The recoil ejection of CH from the surface of diamond(100)-(2×1), with one H on each dimer atom (1.01 nm² cell, 0 K, initial velocity along the outward normal given to the whole CH unit, which is anchored by 3 C-C bonds and whose C sits 1.01 Å below the top atom) was studied in r2SCAN (remark: Bader's method divides the host's own bonds unreliably), where its pre-recoil Bader charge Q_B of the C that receives the kick equals 0.02 e and its average Bader charge on the bonded C neighbours prior to recoil equals 0.02 e.